Ba6PoSe5 in C2/m, No. 12 / r2SCAN+rVV10 / ⟨q_Bader⟩(Ba) 1.43 e / ⟨q_Bader⟩(Po) -1.34 e / ⟨q_Bader⟩(Se) -1.45 e